## amorphous In-Ga-Zn-O (In:Ga:Zn = 1:1:2), O atom (bonded to 2 Ga and 1 Zn; 2.97 Å from the defect) at an O vacancy holding one H (charge +1; as H on metal; the missing O was bonded to 2 Ga and 1 Zn; nearest metals Ga at 1.7 Å, Ga at 1.9 Å, Zn at 2.0 Å, In at 3.2 Å and Zn at 3.4 Å)
DFT-r2SCAN results
remark: such values missed their lab check; a learned potential made the glass
¹⁷O quadrupole coupling constant (C_Q): 4.72 MHz
ηQ: 0.71